Si(001)-2×1 with all other surface sites capped by H, band of the antisymmetric deformation of CH3 bonded to Ge (2 modes per cell) at the reacting site after the step SiH3CH3(g) → SiH3* + CH3* (at neighbouring atoms of two dimers in one row (bare Ge and bare Ge)), 2.4 nm² cell / r2SCAN+rVV10 (remark: the product may have lower forms) / intensity-weighted mean harmonic frequency: 1441 cm-1 / harmonic frequency of the deuterated isotopologue (D replacing H): 1042 cm-1
amorphous SiO2 with 4.1 OH per nm², band of the O-H stretch of hydrogen-bonded OH bonded to Si (the lower in wavenumber of 2 such; one mode per cell) at the reacting site after the step O-H* + SiMe3Cl → O-SiMe3* + HCl, 1.5 nm² cell / rev-vdW-DF2 (remark: such values missed their lab check in r2SCAN+rVV10; one small patch, and a learned potential made the glass; the product may have lower forms) / wave number (harmonic): 3284 cm-1
baddeleyite-type hafnium oxide, H–Nb defect pair (H_i–Nb_Hf), charge +1, C1 symmetry, local vibrational mode: the 2nd highest of 2, a bend or wag of H across its bond to O / RPBE at r2SCAN's lattice / wave number within the harmonic approximation: 933 cm-1